PBE run on TiRuNiGa [P4mm], (110) surface, 8.7 Å film finished: vacuum work function = 4.5 eV
PBEsol run on VWCN [R3m], (11-20) surface, 7.6 Å film finished: vacuum work function = 4.4 eV
LDA run on Janus PtSSe, sheet, 3 layers (remark: doubtful) finished: vacuum work function = 4.6 eV
PBEsol run on (110)-oriented Ge4 Nb1 Ti1 surface [F222], 4.4 Å film finished: vacuum work function = 4.2 eV
PBEsol run on F6 K2 Rh1, (10-10) film, about 10 Å thick, with Cs for the outermost K finished: vacuum work function = 4.4 eV
LDA run on (0001)-oriented hcp Li surface [P6₃/mmc], 5.0 Å film finished: vacuum work function = 3.5 eV [lab value: Li (bcc, Im-3m): work function 2.93 eV (298 K)]
PBE run on (001)-oriented pyrite-type NiAs₂ surface, 11.6 Å film finished: vacuum work function = 4.7 eV
r²SCAN+D4 run on Ga1 S2 Tl1 [P3m1], sheet, 4 layers (remark: doubtful) finished: vacuum work function = 6.9 eV